| Crystal | Symmetry | Theory | Result |
|---|---|---|---|
| CuPt-ordered GaAlAs2 | R3m | HSE06 hybrid DFT | theoretical direct band gap 1.63 eV |
| Ca2AgTa3O10 | #119 | r2SCAN meta-GGA | theoretical band gap 1.7 eV |